transition-state theory on ωB97M-V//r²SCAN+rVV10 run on OH-terminated amorphous SiO2 (4.1 OH nm⁻²), 1,2-ethanedithiol adsorbed, 1.45 nm² cell, gas at 10 Pa (remark: not checked against measurements; one patch of a glass that a learned potential made; the slab has a lower form) finished: log10 of the equilibrium fractional coverage by the intact molecule, ignoring reactions (250 °C) = -4.8